Calculated properties

Formula & Symmetry & Method & Result \\
\hline
Cu2PdO3 & P42/mmc & r2SCAN+U & maximum on-site magnetic moment 0.60 μB; saturation magnetization 0.00 T; absolute DOS spin polarization at E_F 0.00 %; magnetic energy difference ΔE = E_other − E_FM (lowest-energy other order) -15 meV per magnetic atom \\
LaBiO2Te & Cmcm & r2SCAN+rVV10 & formation energy from the elements -2.18 eV per atom \\
FeCrF6 & R-3 & r2SCAN+U & volume per atom 12.1 Å^3/atom \\
Sc4AsSe3(10-10) surface & P-3m1 & PBEsol & γ_surf 0.87 J/m² \\